Simulation summary

formula; space group; system; method; remark; result
reactant complex of the gas-phase ligand exchange Al(CH3CH(CH3)O)(CH3)2 + SiCl(CH3)3 → Al(CH3CH(CH3)O)(CH3)Cl + Si(CH3)4; -; singlet; ωB97X-D3(BJ); -; "Al-C internuclear distance for the bond broken in going from reactants to products 1.96 Å; Al-C MBO (bond broken on reaction) 1.08; Si-Cl internuclear distance for the bond broken in going from reactants to products 2.13 Å; Si-Cl MBO (bond broken on reaction) 0.89; aluminum–chlorine distance for the bond that the reaction forms 2.58 Å; Al-Cl Mayer bond order (bond formed by the reaction) 0.30"
a 5-atom Ti cluster on bare rutile TiO2(110); -; lowest form found, unreacted with the surface; r2SCAN+rVV10; "this method missed its lab check; the intact adatom is only metastable; a larger cell may hold a lower, longer shape; rests on an intact structure that is metastable against reacting with the surface; depends on the slab's thickness"; dissociation energy for loss of one atom as an isolated adatom -0.74 eV
clean Ge(100)-p(2×2) surface with asymmetric dimers; -; "C atom (in C4H10Al; bonded to 2 H, C and Al; one of 2 alike) of reacted AlEt3 (split into C4H10Al (on Ge) and C2H5 (on Ge)), coverage 0.78 per nm²"; r2SCAN ΔSCF on r2SCAN+rVV10 geometries; "not checked against measurements; other products may be lower"; "C 1s CLS (ref. C bonded to 2 H, C and Al in AlEt3 gas) -0.97 eV; initial-state effect on the C 1s BE shift, referenced to C with 2 H, C and Al neighbours in gas-phase triethylaluminium 0.85 eV; final-state (screening) contribution to the C 1s core-level shift relative to C bonded to 2 H, C and Al in gaseous AlEt3 -1.82 eV"
perovskite SrZrO3 with 1 Sc_Zr and 1 Nb_Zr substitutions in 8 formula units; -; lowest arrangement found, stress-free, space group P-1; r2SCAN+rVV10; not checked against measurements; "mean bond distance around Sr 2.678 Å; shortest Sr bond length 2.496 Å; effective number of neighbours coordinating strontium 8; maximum Sr displacement from the ideal position 0.21 Å; mean bond distance around Zr 2.093 Å; shortest Zr bond length 2.069 Å"
polar orthorhombic ZrO2 (space group 29) with cation-site Tm at 18.8% and compensating O vacancies on 4.69% of the O sublattice; -; stress-free, one quasi-random Zr26Tm6O61 cell; HSE06 on r2SCAN+rVV10 geometries; "not checked against measurements; the polar phase is strongly distorted; 4f levels left out"; calculated bandgap energy (counting any defect levels) 5.12 eV
Fe_i in CDO (SiCOH), CH3/Si = 2/3; -; charge +1, Fermi level at mid-gap, mean over cells' lowest sites; PBEsol on r2SCAN geometries; "not checked against measurements; the glass is a bond-switching model; an electronic state is unsure"; "solution energy with respect to elemental bulk Fe 3.79 eV; insertion energy relative to an isolated Fe atom -1.87 eV"
reaction cyclo[C(CH3)(NCH3)N(CH3)Si]* → SiC(CH3)(NCH3)2* on Ni/Si-terminated NiSi(010) (axes b < a < c); -; -; optB88-vdW//rev-vdW-DF2; "not checked against measurements; a bond is so stretched that an adsorbate may be little more than its pieces; the surface itself rearranges; a pose that displaces a surface atom is lower"; energy change of the surface reaction, each species adsorbed on its own -0.05 eV
TiSi2; No. 70; Hf randomly substituted for Ti, 6.2 per 100 lattice sites, or 19% of the Ti sites; PBEsol; -; "atomic RMSD from ideal lattice sites 0.04 Å; largest principal strain against the equal-volume perfect lattice in any cell, good to 2 points 0.2 %"
β-phase Ga2O3(010) surface after hydroxylation, with areal densities of 5.8 nm⁻² for terminal OH and 5.8 nm⁻² for bridging OH; -; reaction OH* + EtOH → OEt* + H2O (surface group's replacement), 1.37 nm² cell; HSE06-D3(BJ)//r2SCAN+rVV10; not checked against measurements; "pre-reaction adsorption energy, negative when bound -0.95 eV; ΔE_rxn from the separated reactants to the separated products -0.10 eV; pre-desorption reaction energy, from separated reactants to adsorbed products -0.69 eV; ΔE_des of the gaseous product 0.59 eV"
Rh interstitial in a-As2Se3; -; charge +1, mean over cells; DD-PBE0 on r2SCAN geometries; "the same calculation in r2SCAN missed its lab check; a learned potential made the glass; the guest binds to a flaw of the glass in some cells; a lower path may be missing"; barrier for 10 Å migration out of its deepest site 1.75 eV
(-111)-oriented monoclinic HfO2 after surface hydroxylation (2.3 × 10¹⁴ terminal and 2.3 × 10¹⁴ bridging OH groups/cm²); -; "Cl atom (in Cl3Ge; bonded to Ge) of reacted GeCl4 (split into Cl3Ge (on Hf and O) and Cl (on Hf)), coverage 0.76 per nm²"; r2SCAN on r2SCAN+rVV10 geometries; other products may be lower; "Bader charge on Cl in the ground state -0.54 e; Bader charge on Cl in the core-hole state, including the charge of the hole 0.11 e; ΔN_Bader of the adsorbate (core-hole state minus ground state, overestimates charge transfer) 0.23"
Ga in place of Ti at the head-to-tail 90° domain wall on (101) in tetragonal PbTiO3; -; charge -1, defect at (0.5, 0.5, 0.5) of the non-polar parent's cell, one defect per 89 Å² of wall; PBEsol on r2SCAN+rVV10 geometries; "not checked against measurements; the periodic cell distorts the wall's potential step; uncorrected for its images' field, which can attract the wall"; "E_bind (defect–wall, positive when attractive) 0.075 eV; defect energy offset between the two domains, magnitude 0.001 eV"
the reaction SiClI2* → SiI2* + Cl* on Si-terminated Mo5Si3(110); -; -; harmonic transition-state theory on r2SCAN+rVV10//rev-vdW-DF2; the same calculation in rev-vdW-DF2 missed its lab check on barriers; "log₁₀ of the forward rate constant kf (s⁻¹) at 200 °C 7.9; log₁₀ of the forward rate constant kf (s⁻¹) at 300 °C 8.7; log₁₀ of the forward rate constant kf (s⁻¹) at 400 °C 9.3; log10 of the reverse rate constant in s⁻¹ at 300 °C, per site at unit coverages 1.0"
transition state of the gas-phase protolysis Ni(EtCp)2 + N2H4 → Ni(NH2NH)(EtCp) + EtCpH; -; "singlet path; EtCpH: 1-ethylcyclopentadiene"; ωB97X-D3(BJ); -; "breaking Ni–C bond length 2.18 Å; Mayer bond order of the breaking Ni–C bond 0.89; breaking H–N bond length 1.51 Å; Mayer bond order of the breaking H–N bond 0.20; interatomic distance R(Ni-N) of the incipient bond 1.88 Å; Ni–N Mayer bond order (forming bond) 0.71"
one Cl atom replacing one O atom in amorphous In-Ga-Zn oxide (In:Ga:Zn atomic ratio 1:3:2); -; mean over sites; r2SCAN; "a learned potential made the glass; not checked against measurements; a lower hop is often missed; one hop doesn't show how mobile it is"; lowest energy barrier for one Cl jump between sites at charge state +1 1.36 eV
detachment of acac from SiH in SiHOC(CH3)(CHC(CH3)(O))* on Pt(111), with both fragments remaining adsorbed; -; acac: acetylacetonate; rev-vdW-DF2; this method missed its lab check; forward activation barrier from the adsorbed reactant 0.96 eV